Q: What does DFT-r2SCAN give for Si2N2O (Cmc21)?
A: The formation energy from the elements is -1.83 eV per atom.
As measured, it has a formation enthalpy of -887.5 kJ/mol (sinoite, 298.15 K).

Q: What does DFT-PBEsol give for Na5Rb6CsO12 (Pmm2)?
A: The formation energy from the elements is -1.03 eV per atom.